{"formula": "AgCuCdGeSeS₃", "sg": "P1", "xc": "PBEsol", "Hill shear modulus [GPa]": 21.88, "VRH-averaged elastic modulus E [GPa]": 59.38, "maximum zone-centre phonon frequency ω_max of the modelled cell [cm-1]": 356.6, "energy of mixing ΔE_mix (reference states: AgCuCdGeSe₄ and AgCuCdGeS₄, both in space group I4̄) [meV/atom]": 2.316, "VRH Poisson's ratio": 0.357, "longitudinal sound velocity v_l (polycrystalline) [km/s]": 4.378}
{"formula": "Zr₂MgAl", "sg": "Cmmm", "xc": "PET-OMAD-S (machine-learned potential)", "Hill shear modulus [GPa]": 32.41, "VRH-averaged elastic modulus E [GPa]": 85.68, "VRH Poisson's ratio": 0.322, "longitudinal sound velocity v_l (polycrystalline) [km/s]": 5.030, "transverse sound velocity v_t of the polycrystalline aggregate [km/s]": 2.578, "Debye characteristic temperature from elastic data [K]": 317.2}
{"formula": "BaSrBiInS5", "sg": "Cmc21", "xc": "PET-OMat-S+D3(BJ) (machine-learned potential)", "Hill shear modulus [GPa]": 22.69, "VRH-averaged elastic modulus E [GPa]": 58.33, "maximum zone-centre phonon frequency ω_max of the modelled cell [cm-1]": 343.8, "energy of mixing ΔE_mix (reference states: Ba₂BiInS₅ and Sr₂BiInS₅, both in space group Cmc21) [meV/atom]": 1.243, "VRH Poisson's ratio": 0.285, "longitudinal sound velocity v_l (polycrystalline) [km/s]": 3.859}
{"formula": "ordered Cs₀.₇₅Rb₁.₂₅S", "sg": "Pm", "xc": "PBEsol", "Hill shear modulus [GPa]": 4.40, "VRH-averaged elastic modulus E [GPa]": 12.01, "VRH Poisson's ratio": 0.363, "longitudinal sound velocity v_l (polycrystalline) [km/s]": 2.369, "transverse sound velocity v_t of the polycrystalline aggregate [km/s]": 1.098}
{"formula": "RbVOCl₄", "sg": "C2", "xc": "r2SCAN", "Hill shear modulus [GPa]": 6.08, "VRH-averaged elastic modulus E [GPa]": 15.46, "maximum zone-centre phonon frequency ω_max of the modelled cell [cm-1]": 1056, "VRH Poisson's ratio": 0.270, "longitudinal sound velocity v_l (polycrystalline) [km/s]": 2.661, "transverse sound velocity v_t of the polycrystalline aggregate [km/s]": 1.493}
{"formula": "LaGeTaO₆", "sg": "P3̄1c", "xc": "MACE-MPA-0 (machine-learned potential)", "Hill shear modulus [GPa]": 56.49, "VRH-averaged elastic modulus E [GPa]": 148.8, "C11 [GPa]": 257.0, "C12 [GPa]": 114.0, "C13 [GPa]": 83.55, "C33 [GPa]": 175.6}
{"formula": "TiRhPtAu", "sg": "Pmmm", "xc": "PET-OMAD-S (machine-learned potential)", "Hill shear modulus [GPa]": 109.0, "VRH-averaged elastic modulus E [GPa]": 281.0, "VRH Poisson's ratio": 0.289, "longitudinal sound velocity v_l (polycrystalline) [km/s]": 4.920, "transverse sound velocity v_t of the polycrystalline aggregate [km/s]": 2.681, "Debye characteristic temperature from elastic data [K]": 362.1}
{"formula": "CaAgGaSe2S", "sg": "P1", "xc": "PET-OMat-S (machine-learned potential)", "Hill shear modulus [GPa]": 14.17, "VRH-averaged elastic modulus E [GPa]": 38.43, "VRH Poisson's ratio": 0.356, "longitudinal sound velocity v_l (polycrystalline) [km/s]": 3.761, "transverse sound velocity v_t of the polycrystalline aggregate [km/s]": 1.778, "Debye characteristic temperature from elastic data [K]": 203.2}
{"formula": "CdHg3Se2STe", "sg": "Cm", "xc": "Stillinger-Weber (force field)", "Hill shear modulus [GPa]": 20.90, "VRH-averaged elastic modulus E [GPa]": 55.34, "maximum zone-centre phonon frequency ω_max of the modelled cell [cm-1]": 330.3, "energy of mixing ΔE_mix (reference states: CdHg₃Se₃Te and CdHg₃S₃Te, both in space group R3m) [meV/atom]": 1.171, "VRH Poisson's ratio": 0.324, "longitudinal sound velocity v_l (polycrystalline) [km/s]": 3.273}
{"formula": "Mg2Sn3PbAs4", "sg": "Pm", "xc": "MACE-MPA-0 (machine-learned potential)", "Hill shear modulus [GPa]": 18.07, "VRH-averaged elastic modulus E [GPa]": 46.86, "maximum zone-centre phonon frequency ω_max of the modelled cell [cm-1]": 179.3, "energy of mixing ΔE_mix (reference states: MgSn₂As₂ and MgPb₂As₂, both in space group R3̄m) [meV/atom]": 3.333, "VRH Poisson's ratio": 0.297, "longitudinal sound velocity v_l (polycrystalline) [km/s]": 3.232}
{"formula": "Zr₃CuPtNiAl₃", "sg": "P6̄", "xc": "PBEsol", "Hill shear modulus [GPa]": 67.86, "VRH-averaged elastic modulus E [GPa]": 176.7, "C11 [GPa]": 230.5, "C12 [GPa]": 86.24, "C13 [GPa]": 128.4, "C33 [GPa]": 189.1}
{"formula": "ZrTiCu", "sg": "P4/mmm", "xc": "SevenNet-l3i5 (machine-learned potential)", "Hill shear modulus [GPa]": 33.95, "VRH-averaged elastic modulus E [GPa]": 92.93, "C11 [GPa]": 150.3, "C12 [GPa]": 93.51, "C13 [GPa]": 106.7, "C33 [GPa]": 145.7}
{"formula": "MgBeZn₄Se₆", "sg": "P3m1", "xc": "PET-OMat-S (machine-learned potential)", "Hill shear modulus [GPa]": 26.12, "VRH-averaged elastic modulus E [GPa]": 67.65, "C11 [GPa]": 93.43, "C12 [GPa]": 36.79, "C13 [GPa]": 31.53, "C33 [GPa]": 109.1}
{"formula": "CsBeP", "sg": "P6₃/mmc", "xc": "PBEsol", "Hill shear modulus [GPa]": 33.57, "VRH-averaged elastic modulus E [GPa]": 80.68, "C11 [GPa]": 116.5, "C12 [GPa]": 28.68, "C13 [GPa]": 6.64}
{"formula": "Sr₆SeTe₃S₂", "sg": "C2", "xc": "PET-MAD-S 1.6 (machine-learned potential)", "Hill shear modulus [GPa]": 26.28, "VRH-averaged elastic modulus E [GPa]": 64.94, "VRH Poisson's ratio": 0.236, "longitudinal sound velocity v_l (polycrystalline) [km/s]": 4.145, "transverse sound velocity v_t of the polycrystalline aggregate [km/s]": 2.438, "Debye characteristic temperature from elastic data [K]": 251.0}
{"formula": "NaHHfF6", "sg": "P1", "xc": "PBEsol", "Hill shear modulus [GPa]": 9.85, "VRH-averaged elastic modulus E [GPa]": 24.49, "VRH Poisson's ratio": 0.244, "longitudinal sound velocity v_l (polycrystalline) [km/s]": 2.615, "transverse sound velocity v_t of the polycrystalline aggregate [km/s]": 1.522}
{"formula": "WCo₂Ni", "sg": "P4/mmm", "xc": "MACE-MPA-0 (machine-learned potential)", "Hill shear modulus [GPa]": 140.0, "VRH-averaged elastic modulus E [GPa]": 357.4, "C11 [GPa]": 423.9, "C12 [GPa]": 186.4, "C13 [GPa]": 190.6, "C33 [GPa]": 418.8}
{"formula": "ordered Ba₀.₅Sr₀.₅Ga₂", "sg": "F4̄3m", "xc": "MACE-MPA-0 (machine-learned potential)", "Hill shear modulus [GPa]": 23.52, "VRH-averaged elastic modulus E [GPa]": 57.34, "C11 [GPa]": 69.33, "C12 [GPa]": 16.29, "C44 [GPa]": 21.72, "VRH Poisson's ratio": 0.219}
{"formula": "LaRhAsO", "sg": "P4/nmm", "xc": "MACE-MPA-0 (machine-learned potential)", "Hill shear modulus [GPa]": 42.08, "VRH-averaged elastic modulus E [GPa]": 110.2, "C11 [GPa]": 180.5, "C12 [GPa]": 82.39, "C13 [GPa]": 72.71, "C33 [GPa]": 100.1}
{"formula": "Zr₆C₃N₂", "sg": "C2/m", "xc": "PET-OMAD-S (machine-learned potential)", "Hill shear modulus [GPa]": 126.1, "VRH-averaged elastic modulus E [GPa]": 306.7, "VRH Poisson's ratio": 0.217, "longitudinal sound velocity v_l (polycrystalline) [km/s]": 7.147, "transverse sound velocity v_t of the polycrystalline aggregate [km/s]": 4.299, "Debye characteristic temperature from elastic data [K]": 594.0}
{"formula": "LuScS₂F₂", "sg": "Imma", "xc": "PBE0+SOC", "Hill shear modulus [GPa]": 49.08, "VRH-averaged elastic modulus E [GPa]": 129.8, "maximum zone-centre phonon frequency ω_max of the modelled cell [cm-1]": 416.8, "energy of mixing ΔE_mix (reference states: ScSF and LuSF, both in space group P4/nmm) [meV/atom]": 15.59, "VRH Poisson's ratio": 0.322, "longitudinal sound velocity v_l (polycrystalline) [km/s]": 5.534}
{"formula": "Sc₂AuAg₃", "sg": "P4mm", "xc": "PET-OMat-S (machine-learned potential)", "Hill shear modulus [GPa]": 39.26, "VRH-averaged elastic modulus E [GPa]": 103.2, "C11 [GPa]": 114.4, "C12 [GPa]": 87.40, "C13 [GPa]": 66.37, "C33 [GPa]": 169.0}
{"formula": "CaO", "sg": "P6₃/mmc", "xc": "PET-OMAD-S (machine-learned potential)", "Hill shear modulus [GPa]": 35.74, "VRH-averaged elastic modulus E [GPa]": 94.94, "C11 [GPa]": 123.8, "C12 [GPa]": 94.90, "C13 [GPa]": 48.37, "C33 [GPa]": 200.7, "experimental value": "CaO (Fm-3m): Young's modulus 181 GPa (polycrystal, 273 K); CaO (lime, Fm-3m): shear modulus 81.2 GPa (298 K)"}
{"formula": "Sc₂TaC₂", "sg": "C2/c", "xc": "MACE-MPA-0 (machine-learned potential)", "Hill shear modulus [GPa]": 93.47, "VRH-averaged elastic modulus E [GPa]": 230.3, "VRH Poisson's ratio": 0.232, "longitudinal sound velocity v_l (polycrystalline) [km/s]": 6.290, "transverse sound velocity v_t of the polycrystalline aggregate [km/s]": 3.715, "Debye characteristic temperature from elastic data [K]": 503.0}
{"formula": "Na₃SbS₄", "sg": "P4̄3m", "xc": "PBEsol", "Hill shear modulus [GPa]": 6.21, "VRH-averaged elastic modulus E [GPa]": 17.14, "C11 [GPa]": 30.46, "C12 [GPa]": 20.47, "C44 [GPa]": 7.19}
{"formula": "B1 YP", "xc": "PET-OMAD-S (machine-learned potential)", "Hill shear modulus [GPa]": 57.40, "VRH-averaged elastic modulus E [GPa]": 142.9, "C11 [GPa]": 220.3, "C12 [GPa]": 29.84, "C44 [GPa]": 40.39, "maximum zone-centre phonon frequency ω_max of the modelled cell [cm-1]": 284.8}
{"formula": "Nb2W2CN3", "sg": "P3m1", "xc": "PET-MAD-S 1.6 (machine-learned potential)", "Hill shear modulus [GPa]": 195.7, "VRH-averaged elastic modulus E [GPa]": 473.3, "C11 [GPa]": 502.1, "C12 [GPa]": 168.1, "C13 [GPa]": 131.1, "C33 [GPa]": 576.7}
{"formula": "Ba₂SrSO₆", "sg": "Fm3̄m", "xc": "PBEsol", "Hill shear modulus [GPa]": 64.40, "VRH-averaged elastic modulus E [GPa]": 165.1, "VRH Poisson's ratio": 0.282, "longitudinal sound velocity v_l (polycrystalline) [km/s]": 5.922, "transverse sound velocity v_t of the polycrystalline aggregate [km/s]": 3.263}
{"formula": "CuAgCdSiSe₂Te₂", "sg": "P1", "xc": "MACE-MPA-0 (machine-learned potential)", "Hill shear modulus [GPa]": 15.47, "VRH-averaged elastic modulus E [GPa]": 41.59, "maximum zone-centre phonon frequency ω_max of the modelled cell [cm-1]": 339.7, "energy of mixing ΔE_mix (reference states: Cu₂CdSiSe₂Te₂ and Ag₂CdSiSe₂Te₂, both in space group C2) [meV/atom]": 1.052, "VRH Poisson's ratio": 0.344, "longitudinal sound velocity v_l (polycrystalline) [km/s]": 3.461}
{"formula": "RbFeF₆", "sg": "R3̄m", "xc": "PBEsol", "Hill shear modulus [GPa]": 6.58, "VRH-averaged elastic modulus E [GPa]": 17.29, "C11 [GPa]": 26.80, "C12 [GPa]": 11.48, "C13 [GPa]": 7.05, "C33 [GPa]": 34.07}
{"formula": "ordered Zn₂SbI₀.₅Br₀.₅", "sg": "I4̄", "xc": "PET-OMAD-S (machine-learned potential)", "Hill shear modulus [GPa]": 13.92, "VRH-averaged elastic modulus E [GPa]": 36.71, "C11 [GPa]": 43.31, "C12 [GPa]": 29.64, "C13 [GPa]": 26.96, "C33 [GPa]": 50.83}
{"formula": "Ca₂Bi₂O₇", "sg": "C2/m", "xc": "PET-OMat-S (machine-learned potential)", "Hill shear modulus [GPa]": 22.21, "VRH-averaged elastic modulus E [GPa]": 60.03, "VRH Poisson's ratio": 0.352, "longitudinal sound velocity v_l (polycrystalline) [km/s]": 4.389, "transverse sound velocity v_t of the polycrystalline aggregate [km/s]": 2.099, "Debye characteristic temperature from elastic data [K]": 266.8}